Calculated properties

tetragonal ZrInAl$_2$ [I$\bar{4}$m2] / r²SCAN / a: 4.034 angstrom / c lattice constant: 9.327 angstrom / volumetric mass density: 5.690 g/cc / average nearest-neighbor distance ⟨d$_{NN}$⟩: 2.852 angstrom / minimum atomic pair distance r$_{min}$: 2.852 angstrom